alpha-Al2O3 (space group R-3c), interstitial Ga, in the lowest form on its migration path / HSE06 (remark: a rival form or path lies close; not checked against measurements) / lowest principal value of the elastic dipole (positive if it expands the crystal) (charge +1, Fermi level at the valence band top) 28.2 eV / middle principal value of the elastic dipole (positive if it expands the crystal) (charge +1, Fermi level at the valence band top) 28.2 eV / highest principal value of the elastic dipole (positive if it expands the crystal) (charge +1, Fermi level at the valence band top) 50.9 eV
gas-phase dissociation AuMe(CO) → AuMe + CO / B2GP-PLYP-D3(BJ)//ωB97X-D3(BJ) (remark: not checked against measurements) / bond dissociation energy at 0 K 1.49 eV
reaction Ru(EtCp)(dmpd)* → Ru(cyclo[C(CHCH3)CHCHCHCH])(dmpd)* + H* on Ru(0001) precovered with 0.6 dmpd per nm², 1.59 nm² cell, dmpd: 2,4-dimethylpentadienyl / rev-vdW-DF2 (remark: this method missed its lab check on clean surfaces' barriers) / activation barrier from the adsorbed reactant 0.31 eV
F_i in amorphous InGaZnO4 generated with a cooling rate of 270 K/ps, fluoride site at q = -1, bond lengths F–Zn 1.99 and 2.36 Å, F–In 2.09 Å, E_F at the CBM, referenced to ½F2 / DD-PBE0 (remark: a learned potential made the glass; not checked against measurements; one site in one model) / formation energy (charge -1) -3.61 eV
GaN(0001) with three OH and one H2O per four surface Ga atoms (one adsorbate on each), band of the O-H stretch of hydrogen-bonded OH2 bonded to Ga (the 3rd highest in wavenumber of 5 such; one mode per cell), 1.0 nm² surface cell / rev-vdW-DF2 (remark: the slab has an unscreened polarization field) / mean length of the stretching bonds 1.025 Å
gas-phase reaction between ZnCl2 and SiF2 yielding the insertion product Zn(SiClF2)Cl / collision theory for hard spheres 5 Å across (remark: not checked against measurements; no saddle was found, and the real rate may be far lower; may be far slower at low pressure) / log10 of an upper bound on the rate constant in cm³ molecule⁻¹ s⁻¹ (100 °C, high-pressure limit) -9.5 / log10 of an upper bound on the rate constant in cm³ molecule⁻¹ s⁻¹ (200 °C, high-pressure limit) -9.4 / log10 of an upper bound on the rate constant in cm³ molecule⁻¹ s⁻¹ (300 °C, high-pressure limit) -9.4 / log10 of an upper bound on the rate constant in cm³ molecule⁻¹ s⁻¹ (400 °C, high-pressure limit) -9.4
alpha-OSn, K interstitial / r2SCAN+rVV10 with HSE06 band edges + a hydrogenic model with r2SCAN's band mass (remark: an unsure finite-size correction; a lower state may be missing; this method missed its lab check) / transition level above valence band (+1/0) 0.26 eV / transition level below conduction band (+1/0) 0.01 eV
adsorbed copper cluster of 5 atoms on single-layer WSe2, lowest-lying isomer found, unreacted with the support / GGA-PBEsol (remark: the same calculation in r2SCAN+rVV10 missed its lab check; the flat form isn't level) / binding energy per atom against isolated adatoms (positive if bound) 1.00 eV / energy to detach one atom as an isolated adatom 1.53 eV / energy per atom relative to the bulk metal 1.70 eV / binding energy per atom against free atoms (positive if bound) 2.38 eV / energy to split into adsorbed clusters of 3 and 2 atoms 1.83 eV